Computed values

Compound & Symmetry & Case & Theory & Remark & Result & measured \\
\hline
monoclinic TiSnSe$_4$ & C2/m, No. 12 & - & DFT-LDA & doubtful: it includes the strain energy of another functional's geometry & enthalpy of formation -0.70 eV atom⁻¹ & - \\
tetragonal Sc$_6$Ru$_4$FeCo & P4/mmm, No. 123 & superlattice with a 2 + 2 repeat & HISS & - & electronic DOS in a window of about ±0.4 eV centered on the Fermi energy 0.333 states/eV per atom; spin polarization around the Fermi energy -6.64 %; maximum site-projected spin moment 3.017 μB & - \\
Ni4CuAu & P-3m1 & 1 + 1 superlattice & DFT-LDA & - & calculated E$_{gap}$ 0.00 eV & - \\
monoclinic ordered Hg$_{0.5}$Cd$_{0.5}$S & Cm, No. 8 & - & TASK & - & calculated E$_{gap}$ 1.33 eV & - \\
SrMg2InO & P4/mmm & - & MACE-MPA-0 (machine-learned potential) & - & compression modulus 57 GPa & - \\
Mg$_2$Ga$_2$S$_5$ & - & sheet, bilayer, parallel stacking, S over Ga & r²SCAN+D4 & - & interlayer binding energy E$_b$ of the two sheets 0.244 J/m² & - \\
monoclinic Rb$_2$HfF$_4$Br$_2$ & C2/m, No. 12 & - & PET-MAD-S 1.6+D3(BJ) (machine-learned potential) & - & polycrystalline shear modulus in the Voigt-Reuss-Hill approximation 8.31 GPa; Hill Young's modulus E$_H$ 21.62 GPa; frequency of the highest optical mode at Γ in the computed cell 559.6 cm⁻¹; Poisson's ratio (Hill) 0.301; polycrystalline longitudinal elastic wave velocity v$_l$ 2.520 km s⁻¹; transverse acoustic velocity v$_T$ in polycrystalline form 1.345 km s⁻¹ & - \\
tetragonal MnCu$_4$ZnInGa & P4mm, No. 99 & superlattice with a 2 + 2 repeat & DFT (r2SCAN) & - & electronic DOS in a window of about ±0.4 eV centered on the Fermi energy 0.300 states/eV per atom; spin polarization around the Fermi energy -19.23 %; maximum site-projected spin moment 3.862 μB & - \\
trigonal TaNbPt$_2$Se$_6$Te$_2$ & P3m1, No. 156 & superlattice with a 1 + 1 repeat & rVV10 & - & V/N 24.2 Å³ per atom & - \\
cubic CrCu$_3$ & Pm-3m, No. 221 & - & DFT (r2SCAN) & not the ground state & electronic DOS in a window of about ±0.4 eV centered on the Fermi energy 0.425 states/eV per atom; spin polarization around the Fermi energy -1.38 %; maximum site-projected spin moment 3.742 μB & - \\
cubic boron monoarsenide & - & - & hybrid DFT (HSE06) & - & calculated density 5.246 g cm⁻³; average nearest-neighbor distance 2.066 angstrom; unit-cell edge length a 4.770 angstrom; average distance between As and its 4 nearest neighbours 2.066 angstrom & density 5.22 g/cm³ (zincblende, 300 K), a = 4.777 Å (cubic, 298 K) \\
LaPt2Ga2 & P4/nmm & - & SevenNet-0 (machine-learned potential) & - & enthalpy of formation -1.01 eV atom⁻¹ & - \\